First-principles data

Ir$_{3}$Al on an a-HfO$_{2}$ substrate / r²SCAN (remark: a learned potential made the glass) / metal work function after separation from the dielectric: 4.565 eV / unrelaxed W$_{sep}$: 2.614 J/m^2
crystalline Ru3W on amorphous Al2O3 with 7 O/nm² between them / r²SCAN (remark: a learned potential made the glass) / metal work function after separation from the dielectric: 5.890 eV / unrelaxed W$_{sep}$: 1.544 J/m^2
largely disordered RuSc on an a-ZrO$_{2}$ substrate / r²SCAN (remark: a learned potential made the glass) / metal work function after separation from the dielectric: 3.298 eV / unrelaxed W$_{sep}$: 4.960 J/m^2
crystalline Zr$_{3}$AlC$_{4}$ on an a-Al$_{2}$O$_{3}$ substrate, with 7 interfacial O atoms per nm² / r²SCAN (remark: a learned potential made the glass) / metal work function after separation from the dielectric: 4.840 eV
crystalline CuPt on an a-ZrO$_{2}$ substrate / r²SCAN (remark: a learned potential made the glass) / metal work function after separation from the dielectric: 5.289 eV / unrelaxed W$_{sep}$: 1.140 J/m^2
largely disordered MgTc on an a-Al$_{2}$O$_{3}$ substrate, with 2 interfacial O atoms per nm² / r²SCAN (remark: a learned potential made the glass) / metal work function after separation from the dielectric: 3.909 eV / unrelaxed W$_{sep}$: 3.714 J/m^2
crystalline Mo on an a-Al$_{2}$O$_{3}$ substrate, with 4.5 interfacial O atoms per nm² / r²SCAN (remark: a learned potential made the glass) / metal work function after separation from the dielectric: 5.103 eV / unrelaxed W$_{sep}$: 1.737 J/m^2
crystalline Pt on an a-ZrO$_{2}$ substrate, with 7 interfacial O atoms per nm² / r²SCAN (remark: a learned potential made the glass) / metal work function after separation from the dielectric: 6.870 eV / unrelaxed W$_{sep}$: 1.498 J/m^2
OsPt on an a-ZrO$_{2}$ substrate / r²SCAN (remark: a learned potential made the glass) / metal work function after separation from the dielectric: 5.106 eV / unrelaxed W$_{sep}$: 1.889 J/m^2
Al3W on amorphous ZrO2 / r²SCAN (remark: a learned potential made the glass) / metal work function after separation from the dielectric: 4.164 eV / unrelaxed W$_{sep}$: 1.975 J/m^2
crystalline Cu3Nb on amorphous Al2O3 with 2 O/nm² between them / r²SCAN (remark: a learned potential made the glass) / metal work function after separation from the dielectric: 4.806 eV / unrelaxed W$_{sep}$: 2.965 J/m^2
largely disordered NiZr on amorphous HfSiO4 with 2 O/nm² between them / r²SCAN (remark: a learned potential made the glass) / metal work function after separation from the dielectric: 3.416 eV / unrelaxed W$_{sep}$: 2.807 J/m^2
Nb$_{3}$Al on an a-HfO$_{2}$ substrate / r²SCAN (remark: a learned potential made the glass) / metal work function after separation from the dielectric: 3.841 eV / unrelaxed W$_{sep}$: 2.652 J/m^2
Mg$_{3}$Al on an a-HfO$_{2}$ substrate / r²SCAN (remark: a learned potential made the glass) / metal work function after separation from the dielectric: 3.540 eV
largely disordered Sr$_{3}$Ir on an a-HfO$_{2}$ substrate / r²SCAN (remark: a learned potential made the glass) / metal work function after separation from the dielectric: 2.635 eV / unrelaxed W$_{sep}$: 2.846 J/m^2
crystalline AlMo on amorphous HfSiO4 with 7 O/nm² between them / r²SCAN (remark: a learned potential made the glass) / metal work function after separation from the dielectric: 4.723 eV / unrelaxed W$_{sep}$: 1.535 J/m^2
largely disordered Ba$_{3}$Al on an a-ZrO$_{2}$ substrate, with 2 interfacial O atoms per nm² / r²SCAN (remark: a learned potential made the glass) / metal work function after separation from the dielectric: 2.590 eV / unrelaxed W$_{sep}$: 3.488 J/m^2
largely disordered LaRe on an a-HfO$_{2}$ substrate, with 2 interfacial O atoms per nm² / r²SCAN (remark: a learned potential made the glass) / metal work function after separation from the dielectric: 2.818 eV / unrelaxed W$_{sep}$: 3.702 J/m^2
Mo3Y on amorphous ZrO2 / r²SCAN (remark: a learned potential made the glass) / metal work function after separation from the dielectric: 3.193 eV / unrelaxed W$_{sep}$: 3.643 J/m^2
crystalline HfMoC$_{2}$ on an a-Al$_{2}$O$_{3}$ substrate, with 2 interfacial O atoms per nm² / r²SCAN (remark: a learned potential made the glass) / metal work function after separation from the dielectric: 4.727 eV / unrelaxed W$_{sep}$: 3.365 J/m^2
largely disordered Zn$_{3}$Pt on an a-Al$_{2}$O$_{3}$ substrate, with 2 interfacial O atoms per nm² / r²SCAN (remark: a learned potential made the glass) / metal work function after separation from the dielectric: 4.846 eV / unrelaxed W$_{sep}$: 2.227 J/m^2
Co3Sr on amorphous Al2O3 / r²SCAN (remark: a learned potential made the glass) / metal work function after separation from the dielectric: 2.640 eV / unrelaxed W$_{sep}$: 1.934 J/m^2
InPb on an a-ZrO$_{2}$ substrate / r²SCAN (remark: a learned potential made the glass) / metal work function after separation from the dielectric: 3.841 eV / unrelaxed W$_{sep}$: 0.302 J/m^2
NbSb on an a-ZrO$_{2}$ substrate / r²SCAN (remark: a learned potential made the glass) / metal work function after separation from the dielectric: 4.372 eV / unrelaxed W$_{sep}$: 0.524 J/m^2